Computed values

Within LDA, LaAlGe (I41md) is found to have a density of states within about 0.2 eV of the Fermi level of 0.233 states/eV per atom.

Within r²SCAN, silver aluminum telluride (AgAlTe$_2$) (No. 160) (same cell size and shape as AgGaTe$_2$) is found to have a density of states within about 0.2 eV of the Fermi level of 0.341 states/eV per atom and a mean Fermi velocity of 6.523 10⁵ m/s.

Within r²SCAN, V (Im-3m) is found to have a density of states within about 0.2 eV of the Fermi level of 1.691 states/eV per atom and a mean Fermi velocity of 4.065 10⁵ m/s.

Within r²SCAN, SrZn$_2$ (No. 191) (P = 3 GPa) (remark: doubtful) is found to have a density of states within about 0.2 eV of the Fermi level of 0.676 states/eV per atom.

Within PBEsol, BaHg (Pm-3m) is found to have a density of states within about 0.2 eV of the Fermi level of 0.677 states/eV per atom, a mean Fermi velocity of 6.878 10⁵ m/s, a Drude plasma energy (mean over directions) of 5.094 eV and a resistivity times mean free path, ρλ (mean over directions) of 13.97 10⁻¹⁶ Ω m².

Within WC, RuCo2Ni (P4/mmm) is found to have a density of states within about 0.2 eV of the Fermi level of 1.425 states/eV per atom, a mean Fermi velocity of 2.506 10⁵ m/s, a spin polarisation near the Fermi level of 6.02 % and a largest spin moment on one atom of 1.421 μB.

HfTi3Si4 (Pmmm) (+4.5% biaxial strain in the (010) plane, other dimensions held) was studied in PBE (remark: doubtful: the k-mesh, or the interpolation on it, may be too coarse), where its density of states within about 0.2 eV of the Fermi level equals 0.580 states/eV per atom.

AuAg (R-3m) was studied in MS2, where its density of states within about 0.2 eV of the Fermi level equals 0.273 states/eV per atom and its mean Fermi velocity equals 13.47 10⁵ m/s.

Within TPSS, YNbMo4 (F-43m) is found to have a density of states within about 0.2 eV of the Fermi level of 0.546 states/eV per atom.

Within PBE, Pb4C3Ge (P-43m) (+0.75% uniaxial strain along [110]) is found to have a density of states within about 0.2 eV of the Fermi level of 0.205 states/eV per atom, an energy relative to the unstrained cell of 0.311 meV/atom and a uniaxial stress, positive in tension of 0.656 GPa.

Ba$_2$SiVS$_6$ (No. 164) (same cell size and shape as Ba$_2$TiVS$_6$) was studied in PBEsol, where its density of states within about 0.2 eV of the Fermi level equals 0.378 states/eV per atom.

Within PBE, Cr3Si-type V$_3$Ge is found to have a density of states within about 0.2 eV of the Fermi level of 1.491 states/eV per atom.